DFT results

formula; space group; case; method; remark; result
amorphous indium gallium zinc oxide with an atomic ratio of In:Ga:Zn = 2:2:1; -; "Zn atom (bonded to 4 O; 2.82 Å from the defect) at interstitial H (charge -1; as H on metal; nearest metals Ga at 1.6 Å, In at 2.7 Å, Zn at 2.8 Å, In at 3.1 Å and Ga at 3.5 Å)"; LAK on r2SCAN geometries; "such values missed their lab check; a learned potential made the glass; usually not the lowest form at this charge; includes a lasting rearrangement of the glass"; QCC C_Q for Zn-67 16.6 MHz
amorphous In-Ga-Zn oxide (In:Ga:Zn = 3:1:2); -; "O atom (bonded to 2 In and 1 Ga; 3.28 Å from the defect) at interstitial H (charge +1; as a hydroxyl; nearest metals Zn at 2.5 Å, In at 2.5 Å, Zn at 2.7 Å, In at 2.8 Å and Ga at 3.5 Å)"; DFT (r2SCAN); "such values missed their lab check; a learned potential made the glass; includes a lasting rearrangement of the glass"; "¹⁷O quadrupolar coupling constant C_Q 5.48 MHz; electric field gradient asymmetry parameter 0.09"
an N vacancy near the interface of Al2O3 on Al0.25Ga0.75N(0001); -; 1.5 Å into the Al0.25Ga0.75N from interface 1, the Ga face, (0001), of Al0.25Ga0.75N against Al2O3, at a site bonded to 1 Al + 3 Ga, Fermi level at the VBM of Al0.25Ga0.75N, against N2 molecules; hybrid DFT (HSE06); "one site in one model; the defect moves or rebonds away from this site; not checked against measurements"; formation energy for a defect charge of +1 0.30 eV
reaction AlCpCl2* → AlCpCl* + Cl* on Al-terminated θ-CuAl2(001); -; -; harmonic transition-state theory on RPBE//rev-vdW-DF2; the saddle has no imaginary mode on a rigid slab; "log10(kf/s⁻¹) at 200 °C 2.1; log10(kf/s⁻¹) at 300 °C 3.5; log10(kf/s⁻¹) at 400 °C 4.5; log10 kb (s⁻¹ per site, unit coverages) at 300 °C 3.0; log10 of the reaction probability per incident gas molecule at 300 °C -6.7"
amorphous HfO2 surface with an OH density of 6.7 nm⁻²; -; "reaction O-H* + HfCp2Me2 → O-Hf(C5H5)Me2* + CpH (HfCp2Me2 = bis(cyclopentadienyl)dimethylhafnium) at a full inhibitor layer of aniline (bound by aniline + OH* → C6H6N* + H2O; 4.2 per nm²), cell footprint 1.19 nm², gas pressure set to 10 Pa"; transition-state theory on r2SCAN+rVV10; "not checked against measurements; from a constrained structure, not a true saddle; one patch of a glass that a learned potential made; the final products' energy is unknown; with estimated vibrations"; "common logarithm of the net per-site reaction rate in s⁻¹ at 150 °C, competition from other reactions ignored -67.5; common logarithm of the net per-site reaction rate in s⁻¹ at 250 °C, competition from other reactions ignored -55.1; common logarithm of the net per-site reaction rate in s⁻¹ at 350 °C, competition from other reactions ignored -46.7"
an adlayer of CH3 on Ni(111); -; 0.85 nm² cell; r2SCAN+rVV10//rev-vdW-DF2; not checked against measurements; "coverage-averaged adsorption energy at 9.4/nm², per adsorbate, negative when stable -1.79 eV; coverage-averaged adsorption energy at 10.6/nm², per adsorbate, negative when stable -1.59 eV"
gas-phase reaction SnH2(C2H4) → SnH2 + C2H4; -; -; a collision-limit estimate on ωB97M-V//PBE0-D3(BJ); not checked against measurements; "upper-bound log10 k(p→∞) at 200 °C, with k in s⁻¹ 11.2; upper-bound log10 k(p→∞) at 300 °C, with k in s⁻¹ 12.2; upper-bound log10 k(p→∞) at 400 °C, with k in s⁻¹ 12.8"
hydroxylated wurtzite ZnO(0001) (5.6 bridging OH/nm²); -; "N atom (in C6H18N3Zr; bonded to 2 C and Zr, and to Zn of the surface; one of 2 alike) of the adsorbed product of the step O-H* + Zr(NMe2)4 → O-Zr(NMe2)3* + HNMe2, surface concentration Γ = 0.92 nm⁻²"; PBEsol ΔSCF on r2SCAN+rVV10 geometries; "not checked against measurements; the slab has an unscreened polarization field; the product may have lower forms"; N 1s BE shift vs. N bonded to 2 C and Zr in TDMAZ vapor -1.91 eV
ruthenium monosilicide (RuSi); Pm-3m, No. 221; Ru_Si center; DFT (r2SCAN); -; "relaxation volume in a 108-site supercell 3.3 Å³; Q_Bader(Ru), antisite -0.06 e"
SiO2 on Si0.75Ge0.25(001) pseudomorphic to Si; -; Si dangling bond (backed by two Si and one Ge, a centre of the Pb family) near the interface, 0.9 Å into the Si0.75Ge0.25 from interface 1, total charge 0, reaction: Si-H + H′2 → Si-H′ + HH′; DFT (r2SCAN); "one path at one site in one model; the same calculation in HSE06 missed its lab check"; "IS energy vs. isolated neutral passivated site + H2(g) 0.08 eV; transition-state energy ETS referenced to the isolated neutral passivated dangling bond and H2(g) 2.57 eV; EFS relative to isolated neutral passivated site + H2(g) 0.17 eV"
amorphous Al2O3 with 7.2 OH per nm²; -; reaction GeH4 → GeH3* + H*, 1.11 nm² cell; r2SCAN+rVV10; "one patch of a glass that a learned potential made; the slab has a lower form"; "QTAIM charge of the reacting O atom at the transition state -1.47 e; QTAIM charge of the reacting Al atom at the transition state 2.56 e; QTAIM charge of the reacting Ge atom at the transition state 1.57 e; QTAIM charge of the reacting H atom at the transition state -0.67 e"
gaseous ZrF4(SMe2); -; name: (dimethyl sulfide)tetrafluorozirconium; ωB97M-V without VV10//ωB97X-D3(BJ); not checked against measurements; α_iso (static, electronic) 12.3 Å³
CuCl2(001) facet; -; reaction Cu(hfac)2* → Cu vacancy + Cu(hfac)2(g) at a top Cu atom (originally bonded to 4 Cl), 1.67 nm² surface cell; HSE06-D3(BJ)//r2SCAN+rVV10; "not checked against measurements; a lower magnetic state may exist; its electronic state is in doubt"; E_des(etch product) 0.98 eV
clean Mo(110); -; reaction HfCl4 → HfCl3* + Cl*, cell footprint 1.12 nm², gas pressure set to 10 Pa; transition-state theory on optB88-vdW//r2SCAN+rVV10; "r2SCAN+rVV10 missed its lab check on sticking probabilities; an unconfirmed saddle; the product can fall back, so it assumes a further step that takes 1 s; the product is barely a minimum; with estimated vibrations"; "common logarithm of the net per-site reaction rate in s⁻¹ at 150 °C, competition from other reactions ignored -0.7; common logarithm of the net per-site reaction rate in s⁻¹ at 250 °C, competition from other reactions ignored -0.6; common logarithm of the net per-site reaction rate in s⁻¹ at 350 °C, competition from other reactions ignored -0.5; common logarithm of the net per-site reaction rate in s⁻¹ at 450 °C, competition from other reactions ignored -0.4"
the reaction CH3NH* → CH3* + NH* on W(110); -; -; optB88-vdW//rev-vdW-DF2; not checked against measurements; ΔrE for separately adsorbed species -1.29 eV
Si substituting for Co at the coincidence interface of B20 CoSi(001) with bcc Ta(110); -; substituting on the most compressed Co site, one antisite atom per 1.15 nm², matched at 6:15 surface cells, rotated by 1°, Ta strained by 2.7% and -3.2%; DFT (r2SCAN); "not checked against measurements; an idealized interface, with no sites tried inside the Ta; the host has moments that may be an artifact; the interface was relaxed in a higher electronic state"; E_seg relative to a substitutional site in bulk CoSi (negative if bound) -0.65 eV
diamond (carbon); -; Hg_C center, N↑ − N↓ equivalent to 3 μB at q = +1 and 2 μB at q = 0; DFT (r2SCAN); "the spin is unsure; the carrier changes its orbital on the way; such barriers missed their lab check, and real ones can be far lower"; "ΔEb for hole capture, q = 0 (classical, from potential energy curves along the configuration coordinate) 1.48 eV; nonradiative hole capture barrier in the Marcus approximation, charge state 0 before capture 2.42 eV"
wurtzite CoO(0001) with 5.7 bridging OH per nm² (a model of native cobalt oxide); -; bis(ethylcyclopentadienyl)ruthenium adsorbed, 1.40 nm² supercell; r2SCAN+rVV10; -; "change in the cell's dipole moment on adsorption (positive if its positive end points outward) 0.40 e Å; ZPE correction to E_ads 0.01 eV; harmonic adsorption entropy at 250 °C and 1 bar -183 J/(mol K)"
a shorted capacitor of polar (Pca21) Hf0.5Zr0.5O2 (001) between VN(110) electrodes; -; 8 cation planes thick, ordered alloy, rock-salt VN strained to fit the film, single domain, polarization counted from cubic fluorite; LDA on r2SCAN+rVV10 geometries; "the same calculation in HSE06 missed its lab check; the electrode is strained by up to 6.4%; an electrode reconstructed; an interface reacted"; "electron SBH at the interface on the tail side of the polarization vector 1.65 eV; electron injection barrier at the electrode to which the polarization points 1.36 eV; p-type SBH (polarization away from the interface) 2.35 eV; Φp (P pointing toward the interface) 2.64 eV"
OH-terminated amorphous SiO2 (4.1 OH nm⁻²); -; etch step (*O)3SiF + CH2F2(g) → (*O)2SiF2 + *OCH2F (CH2F2 breaking the Si-O back bond), reacting Si: initial d(Si-F) = 1.58 Å, d(Si-O) = 1.60, 1.61, 1.63 Å, 1.63 Å bond broken, 1.45 nm² supercell; r2SCAN+rVV10; "one patch of a glass that a learned potential made; one site of one small amorphous model; the reference surface relaxed to a lower form; the surface is metastable, as it has a lower form"; "highest occupied level of the slab relative to the vacuum level before reaction -8.31 eV; pre-reaction lowest unoccupied energy level of the slab with respect to vacuum -2.09 eV; out-of-plane dipole change per cell at the transition state (relative to the surface before reaction, positive outwards) -0.27 e Å"
GaLi2Pt; F-43m, No. 216; -; RPBE; not checked against measurements; squared Drude plasma energy 50.2 eV²
indium(III) phosphide (InP); -; Ag_i center; DD-RSH-CAM; -; nearest-neighbour Ag–P distance, charge state +1 2.59 angstrom
bare TiC(100); -; reaction MoO2Cl2 → MoOCl2* + O*, 1.21 nm² cell, gas at 10 Pa; transition-state theory on r2SCAN+rVV10; "this method missed its lab check on sticking probabilities; a higher saddle may lie on the way; a structure isn't fully relaxed; the product can fall back, so it assumes a further step that takes 1 s; with estimated vibrations"; "common logarithm of the net per-site reaction rate in s⁻¹ at 150 °C, competition from other reactions ignored -14.2; common logarithm of the net per-site reaction rate in s⁻¹ at 250 °C, competition from other reactions ignored -11.2; common logarithm of the net per-site reaction rate in s⁻¹ at 350 °C, competition from other reactions ignored -9.1; common logarithm of the net per-site reaction rate in s⁻¹ at 450 °C, competition from other reactions ignored -7.7"
amorphous Ga2O3; -; "O atom (bonded to 3 Ga; 2.77 Å from the defect) (the lower in coupling of 2 such) at an O vacancy holding one H (charge +1; as H on metal; the missing O was bonded to 4 Ga; nearest metals Ga at 1.8 Å, Ga at 2.1 Å, Ga at 2.2 Å, Ga at 2.3 Å and Ga at 3.4 Å)"; DFT (r2SCAN); "such values missed their lab check; a learned potential made the glass; the sign means little, as η is near 1"; "¹⁷O quadrupolar coupling constant C_Q -4.18 MHz; electric field gradient asymmetry parameter 0.99"